Crystal & System & Theory & Remark & Result \\
\hline
(101)-oriented α-cristobalite SiO$_2$ with a single-silanol surface concentration of 4.9 × 10¹⁴ cm⁻² & O atom (in H2IO3Si; bonded to 2 O) of the adsorbed product of the step O-SiH2I* + O3 → O-SiHI(OOOH)* (earlier: SiH2I2 binds at O-H and loses I as HI), adsorbed at a surface density of 0.61 × 10¹⁴ per cm² & r²SCAN ΔSCF on r²SCAN+rVV10 geometries & not checked against measurements; the product may have lower forms & initial-state part of the O 1s shift (relative to O bonded to 2 O in gaseous O3) -4.15 eV \\
hydroxylated hexagonal La$_2$O$_3$(0001) surface at a coverage of 10.0 OH nm⁻² & O atom (in C4H13HfN2O; bonded to H and Hf; accepting an H bond from O) of the adsorbed product of the step O-Hf(NMe2)3* + H2O → O-Hf(NMe2)2(OH)* + HNMe2 (earlier: Hf(NMe2)4 binds at O-H and loses NMe2 as HNMe2), adsorbed at a surface density of 0.83 × 10¹⁴ per cm² & r²SCAN ΔSCF on r²SCAN+rVV10 geometries & its lab check passed, but had no case like this; one of several forms of this termination; the surface is metastable, as it has a lower form; the substrate's O line converged slowly; the product may have lower forms & O 1s CLS in the initial-state approximation, relative to the substrate peak 0.54 eV \\